monoclinic HfO2(010) between Mo(110) electrodes with 5.6 more O per nm², O atom (bonded to 4 Hf at 2.12 to 2.24 Å; 4.3 Å into the monoclinic HfO2(010) from the electrode's outer plane) in a stack by r2SCAN ΔSCF (remark: atoms' shifts narrowly missed their lab check; one small model of the interface; the shift's zero is unsure by a few tenths of an eV) → O 1s binding energy shift relative to the average in monoclinic HfO2(010) at 3 to 5.5 Å from the metal 0.07 eV
monoclinic zirconia, Sc on the Zr site, charge -1, atom: O with 2 Zr at 2.03 to 2.12 Å and 1 Sc at 2.07 Å, 2.1 Å from the defect by HSE06 ΔSCF on r2SCAN geometries (remark: such values missed their lab check) → O 1s XPS chemical shift vs. the equivalent site in the defect-free crystal -0.49 eV, ΔEB(O 1s) relative to the perfect-crystal O site average -0.74 eV
Al2O3 on the In-terminated InAs(001) surface, O atom (bonded to 1 Al at 1.71 Å and 1 In at 2.01 Å with an angle of 140°; 0.1 Å into the InAs from the interface) in a stack by HSE06 ΔSCF (remark: atoms' shifts narrowly missed their lab check; one small model of the interface; includes this model's interface dipole) → O 1s core-electron binding energy shift (ΔCEBE), with the a-Al2O3 interior average set to zero -2.16 eV
a-SiO2 (4.1 OH/nm²), O atom (in C8H11O2Si; bonded to C and Si; accepting an H bond from O) of the adsorbed product of the step O-H* + SiPh(OMe)3 → O-SiPh(OMe)2* + MeOH, at a coverage of 0.69/nm² by r2SCAN ΔSCF on r2SCAN+rVV10 geometries (remark: not checked against measurements; one small patch, and a learned potential made the glass; the surface is metastable, as it has a lower form; the product may have lower forms) → core-level O 1s binding-energy shift (relative to O bonded to C and Si in gaseous SiPh(OMe)3) 0.58 eV, initial-state part of the O 1s shift (relative to O bonded to C and Si in gaseous SiPh(OMe)3) 1.29 eV, final-state (screening) part of the O 1s shift (relative to O bonded to C and Si in gaseous SiPh(OMe)3) -0.71 eV
o-phase Hf0.5Zr0.5O2(100) on an amorphous SiO2 layer, O atom (bonded to 2 Hf at 2.10 to 2.33 Å and 2 Zr at 2.11 to 2.23 Å; 2.1 Å from the defect's centre; 3.0 Å into the orthorhombic Hf0.5Zr0.5O2 from the interface) at interstitial H (charge -1; 3.4 Å into the orthorhombic Hf0.5Zr0.5O2 from the interface) in a stack by PBEsol ΔSCF on HSE06 geometries (remark: atoms' shifts narrowly missed their lab check; one small model of the interface; the alloy is an ordered stand-in) → defect-induced shift in the O 1s binding energy of the same atom -0.19 eV, O 1s chemical shift due to initial-state effects, relative to the same atom in the defect-free system -0.18 eV, contribution of final-state screening to the oxygen 1s XPS shift compared with the same atom without the defect -0.01 eV
hydrogen-terminated silicon (110) with one hydrogen atom on each outermost silicon atom, O atom (in C2H5O2; bonded to C, and to Si of the surface) of reacted acetic acid (turned into C2H5O2 (with H from the slab, on Si)), at a coverage of 0.80/nm² by HSE06 ΔSCF on r2SCAN+rVV10 geometries (remark: not checked against measurements; other products may be lower) → ΔEB(O 1s) relative to C-bonded O in AcOH gas -1.95 eV
amorphous In-Ga-Zn oxide (In:Ga:Zn = 2:1:3), O atom (neighbours Ga at 2.01 Å (which has 4 O), Ga at 2.01 Å (4 O), Zn at 2.06 Å (4 O), Zn at 2.14 Å (4 O); 2.21 Å from the defect) at an O vacancy (charge +2; the missing O was bonded to 1 In, 1 Ga and 2 Zn; nearest metals Zn at 2.1 Å, Zn at 2.2 Å, In at 2.4 Å, Ga at 2.5 Å and In at 3.0 Å) by LAK ΔSCF on r2SCAN geometries (remark: not checked against measurements; a learned potential made the glass; without the cell's charged background, about 0.2 eV higher per unit of positive charge) → ΔBE(O 1s) relative to the O mean in the defect-free film 1.22 eV
amorphous phase of In-Ga-Zn-O with 2:2:1 cation stoichiometry, hydroxyl's O at interstitial H (charge +1) by r2SCAN ΔSCF (remark: a learned potential made the glass; without the cell's charged background, about 0.2 eV higher per unit of positive charge; some sites include a lasting rearrangement of the glass) → chemical shift of the O 1s binding energy with respect to its average in the defect-free film, averaged over the 4 O atoms bound to 2 In and 1 Zn 1.11 eV, O 1s ⟨ΔEb⟩ over the 3 sites with bonds to 3 In (zero at the mean O binding energy of the film without defects) 1.32 eV, chemical shift of the O 1s binding energy with respect to its average in the defect-free film, averaged over the 5 O atoms bound to 1 In and 1 Ga 1.18 eV, avg. ΔBE(O 1s) (4 sites bonded to 1 In + 1 Ga + 1 Zn, vs. mean O BE of the defect-free film) 1.85 eV, chemical shift of the O 1s binding energy with respect to its average in the defect-free film, averaged over the 3 O atoms bound to 1 In and 1 Zn 1.09 eV
low-density amorphous InGaZnO4 (5.24 g/cm³), O atom (neighbours Zn at 1.83 Å (which has 3 O), Zn at 1.86 Å (4 O), Zn at 1.91 Å (4 O); 2.89 Å from the defect) at an O vacancy (charge +2; the missing O was bonded to 1 In, 1 Ga and 1 Zn; nearest metals Zn at 2.2 Å, Ga at 3.0 Å, Zn at 3.4 Å, In at 3.4 Å and Zn at 3.4 Å) by HSE06 ΔSCF on r2SCAN geometries (remark: not checked against measurements; a learned potential made the glass; the structure isn't a minimum in HSE06; includes a lasting rearrangement of the glass; without the cell's charged background, about 0.2 eV higher per unit of positive charge) → ΔBE(O 1s) relative to the O mean in the defect-free film -1.07 eV
corundum (alumina), Rh interstitial defect, charge -1, atom: O with 4 Al at 1.85 to 2.33 Å, 1 Rh at 2.00 Å and 2 O at 2.17 to 2.34 Å, part of the defect by HSE06 ΔSCF on r2SCAN geometries (remark: such values missed their lab check) → O 1s core-level shift (CLS) referenced to the ideal bulk crystal -1.58 eV
RuAl(110) (clean surface), O atom (in O3Ru; bonded to Ru, and to Al and Ru of the surface) of reacted RuO4 (split into O2Ru (on Al and Ru) and 2 × O (on Al and Ru)), at a coverage of 1.00/nm² by PBEsol ΔSCF on r2SCAN+rVV10 geometries (remark: not checked against measurements; other products may be lower) → chemical shift of the oxygen 1s binding energy relative to oxygen bonded to ruthenium in RuO4 vapour, corrected by adding the work function of the adsorbate-free surface -4.38 eV
amorphous In-Ga oxide (In:Ga = 3:1), O atom (neighbours Ga at 1.86 Å (which has 3 O), In at 2.09 Å (5 O), In at 2.43 Å (6 O); 2.89 Å from the defect) at interstitial H (charge -1; as H on metal; nearest metals Ga at 1.5 Å, Ga at 3.0 Å, In at 3.0 Å, Ga at 3.1 Å and Ga at 3.2 Å) by LAK ΔSCF on r2SCAN geometries (remark: not checked against measurements; a learned potential made the glass; usually not the lowest form at this charge; without the cell's charged background, about 0.2 eV higher per unit of positive charge) → ΔBE(O 1s) relative to the O mean in the defect-free film -0.54 eV
wurtzite zinc oxide, Li on the Zn site paired with a vacant O site, charge -1, atom: O with 1 Li at 1.90 Å and 3 Zn at 1.93 to 1.94 Å, 1.9 Å from the defect by PBEsol ΔSCF on r2SCAN geometries (remark: such values missed their lab check) → O 1s core-level shift (CLS) referenced to the ideal bulk crystal -0.87 eV
TiN(001)/a-SiO2/TiN(001) stack with 1.7 extra O atoms per nm², O atom (bonded to 2 Si at 1.62 to 1.71 Å with an angle of 96°; 2.6 Å from the defect's centre; 3.8 Å into the amorphous SiO2 from the electrode's outer plane) at interstitial O (2.0 Å into the amorphous SiO2 from the electrode's outer plane) in a stack by PBEsol ΔSCF on r2SCAN geometries (remark: atoms' shifts narrowly missed their lab check; one small model of the interface) → defect-induced shift in the O 1s binding energy of the same atom -1.22 eV, O 1s chemical shift due to initial-state effects, relative to the same atom in the defect-free system -1.30 eV, contribution of final-state screening to the oxygen 1s XPS shift compared with the same atom without the defect 0.08 eV
rutile tin dioxide, Mo on the Sn site, charge +2, atom: O with 1 Mo at 1.92 Å and 2 Sn at 2.17 to 2.18 Å, 1.9 Å from the defect by HSE06 ΔSCF on r2SCAN geometries (remark: such values missed their lab check) → O 1s core-level shift (CLS) referenced to the ideal bulk crystal 1.06 eV
SiO2 on Si(001) (model 2), O atom (bonded to 2 Si at 1.63 to 1.66 Å with an angle of 141°; 2.9 Å from the defect's centre; 0.7 Å into the Si from the interface) at interstitial H (charge 0; spin moment 1 μB; 0.1 Å into the Si from the interface) in a stack by PBEsol ΔSCF on HSE06 geometries (remark: atoms' shifts narrowly missed their lab check; one small model of the interface; the mean of any spin-split line; includes this model's interface dipole) → O 1s core-level shift with respect to the mean binding energy in the interior of a-SiO2 without the defect -1.25 eV
HfZrO4 (HZO) (Pc, no. 7), Si on the Hf site paired with a vacant O site, polar orthorhombic phase, Hf and Zr in alternate (001) planes, charge -2, on the O site with 2 Hf at 2.04 to 2.13 Å and 1 Zr at 2.17 Å, atom: O with 1 Si at 1.74 Å, 1 Hf at 2.08 Å and 1 Zr at 2.37 Å, 1.7 Å from the defect by HSE06 ΔSCF on r2SCAN geometries (remark: such values missed their lab check) → O 1s XPS chemical shift vs. the equivalent site in the defect-free crystal 0.28 eV, ΔEB(O 1s) relative to the perfect-crystal O site average 0.04 eV
Al2O3 on the As-terminated In0.5Ga0.5As(001) surface, O atom (bonded to 4 Al at 1.88 to 2.15 Å; 1.8 Å into the amorphous Al2O3 from the interface) in a stack by PBEsol ΔSCF on HSE06 geometries (remark: atoms' shifts narrowly missed their lab check; one small model of the interface; the alloy is an ordered stand-in) → O 1s core-electron binding energy shift (ΔCEBE), with the a-Al2O3 interior average set to zero -0.42 eV, initial-state contribution to the O 1s core-level shift relative to the mean line inside the amorphous Al2O3 0.20 eV, electronic relaxation contribution to the O 1s BE shift from the average over interior oxygen atoms of the amorphous Al2O3 -0.62 eV
all-amorphous Al2O3-on-InGaZn4O7 stack, O atom (bonded to 1 Al at 1.84 Å, 1 Zn at 2.04 Å and 2 In at 2.23 to 2.49 Å; 3.9 Å from the defect's centre; 0.2 Å into the amorphous InGaZn4O7 from the interface) at an O vacancy with added 2 F (charge 0; 0.9 Å into the amorphous Al2O3 from the interface) in a stack by HSE06 ΔSCF (remark: atoms' shifts narrowly missed their lab check; one small model of the interface) → O 1s core-level shift with respect to the mean binding energy in the interior of a-InGaZn4O7 without the defect 0.38 eV
Al2SiO5 on (0001) GaN, O atom (bonded to 1 Si at 1.67 Å and 2 Al at 1.79 to 2.00 Å; 3.0 Å into the amorphous Al2SiO5 from the interface at the N face (000-1) of GaN) in a stack by HSE06 ΔSCF (remark: atoms' shifts narrowly missed their lab check; one small model of the interface) → O 1s core-electron binding energy shift (ΔCEBE), with the a-Al2SiO5 interior average set to zero 0.05 eV
a-Si3N4 surface at coverages of 4.3 nm⁻² for NH2 and 4.3 nm⁻² for NH, O atom (in C2H4O; bonded to C, and to Si of the surface) of reacted MeCHO (inserted into a surface Si-N bond), at a coverage of 0.86/nm² by r2SCAN ΔSCF on r2SCAN+rVV10 geometries (remark: not checked against measurements; one small patch, and a learned potential made the glass; the surface is metastable, as it has a lower form; other products may be lower) → core-level O 1s binding-energy shift (relative to O bonded to C in gaseous MeCHO) -3.10 eV, initial-state part of the O 1s shift (relative to O bonded to C in gaseous MeCHO) -1.15 eV, final-state (screening) part of the O 1s shift (relative to O bonded to C in gaseous MeCHO) -1.95 eV
amorphous phase of In-Ga-Zn-O with 3:1:2 cation stoichiometry, O atom (neighbours Ga at 1.84 Å (which has 4 O), Ga at 1.87 Å (4 O), Ga at 2.04 Å (5 O); H at 2.11 Å; 2.11 Å from the defect) at interstitial H (charge -1; as H on metal; nearest metals In at 1.7 Å, Ga at 1.9 Å, Zn at 2.9 Å, Ga at 3.0 Å and Ga at 3.2 Å) by HSE06 ΔSCF on r2SCAN geometries (remark: not checked against measurements; a learned potential made the glass; usually not the lowest form at this charge; without the cell's charged background, about 0.2 eV higher per unit of positive charge) → ΔBE(O 1s) relative to the O mean in the defect-free film -0.08 eV
amorphous phase of In-Ga-Zn-O with 4:2:3 cation stoichiometry, O atom (neighbours In at 2.19 Å (which has 5 O), In at 2.20 Å (5 O), In at 2.27 Å (5 O), In at 2.35 Å (5 O); 2.73 Å from the defect) at an O vacancy holding one H (charge +1; as H on metal; the missing O was bonded to 1 In, 1 Ga and 1 Zn; nearest metals Ga at 2.0 Å, Zn at 2.0 Å, In at 2.2 Å, In at 3.2 Å and In at 3.3 Å) by r2SCAN ΔSCF (remark: not checked against measurements; a learned potential made the glass; includes a lasting rearrangement of the glass; without the cell's charged background, about 0.2 eV higher per unit of positive charge) → ΔBE(O 1s) relative to the O mean in the defect-free film 0.26 eV
amorphous In-Ga-Zn oxide (In:Ga:Zn = 4:1:1), O atom (neighbours Zn at 1.89 Å (which has 4 O), Zn at 1.96 Å (5 O), In at 1.98 Å (5 O); 2.5 Å from the defect) at an O vacancy holding one H (charge -1; as H on metal; the missing O was bonded to 4 In; nearest metals Ga at 1.7 Å, In at 1.7 Å, In at 1.8 Å, In at 3.2 Å and Zn at 3.6 Å) by HSE06 ΔSCF on r2SCAN geometries (remark: not checked against measurements; a learned potential made the glass; it may ionize in a larger cell; metals trap two of the electrons, and in HSE06 such forms are almost never as stable as charge +1; without the cell's charged background, about 0.2 eV higher per unit of positive charge) → ΔBE(O 1s) relative to the O mean in the defect-free film -0.76 eV